Computed values

According to DFT (r2SCAN), SnHgLi₂ (Fm3̄m) has a ρ of 7.44 g/cm^3, a ΔE vs. competing phases of 17 meV atom⁻¹, a crystal binding energy relative to isolated atoms of 2.06 eV atom⁻¹ and a DOS(E_F) of 0.304 per eV per atom.

At the r2SCAN+rVV10 level, K3Au3SbAs (R3m) shows a calculated band gap of 1.1 eV.